Computed values

With r2SCAN meta-GGA, we obtain for T′-CuLa₂O₄ (remark: doubtful) a DOS within ~0.2 eV of EF of 0.105 states/eV per atom.
Calculations on ordered Hf₀.₅Zr₀.₂₅Ti₀.₂₅N (P2/m) (-1.5% biaxial strain parallel to (001)) with DFT (PBEsol) yield a DOS within ~0.2 eV of EF of 0.373 states/eV per atom, a strain energy of 7.588 meV/atom and an average in-plane normal stress (+ tensile, − compressive) of -7.405 GPa.
Calculations on ReSTe (P6̄m2) (at 8 GPa) with PBE+D3(BJ) yield a DOS within ~0.2 eV of EF of 0.734 states/eV per atom and a degree of spin polarisation around EF of 12.32 %.
With DFT-LDA, we obtain for O₆Pb₂TaTi (P4/mmm) a DOS within ~0.2 eV of EF of 0.294 states/eV per atom.
With r2SCAN meta-GGA, we obtain for CHf₄N₃ (I4/mmm) (at 4 GPa) a DOS within ~0.2 eV of EF of 0.240 states/eV per atom.
Calculations on CGeSi₄ (P3m1) (+2% biaxial strain parallel to (0001)) with DFT-LDA yield a DOS within ~0.2 eV of EF of 0.105 states/eV per atom.
Calculations on As₂BaRu₂ (I4/mmm) (at 20 GPa) with r2SCAN meta-GGA yield a DOS within ~0.2 eV of EF of 0.330 states/eV per atom.
Calculations on ordered Sn₀.₂₅Si₀.₇₅ (C2) with SCAN yield a DOS within ~0.2 eV of EF of 0.142 states/eV per atom.